Calculated properties

Task: estimate the r²SCAN+rVV10 result for a surface W atom (bonded to 10 W, and to Cl of the adsorbate; level with the adsorbate-free surface's top heavy atom; one of 9 alike) beside the adsorbed product of the step MoCl5 → MoCl4* + Cl* on bare W(110) (coverage 0.88 per nm²) (remark: the product may have lower forms).
Answer: smallest bond length d(W–W) 2.68 Å, maximum W–W bond length 3.16 Å and W–Cl(ads) bond length 2.60 Å